First-principles data

1. CaSnF<sub>4</sub> (P4/mmm, No. 123): r2SCAN meta-GGA field gradient Vzz (F) -0.67 ×10²¹ V/m², field gradient's asymmetry (F) 0.25
2. NaCuHfSeS<sub>2</sub> (Cmcm, No. 63): r2SCAN meta-GGA field gradient Vzz (Na) 0.30 ×10²¹ V/m², field gradient's asymmetry (Na) 0.04, quadrupole coupling size (Na) 0.758 MHz, highest NQR line (Na) 0.379 MHz, field gradient Vzz (Cu) 1.29 ×10²¹ V/m², field gradient's asymmetry (Cu) 0.37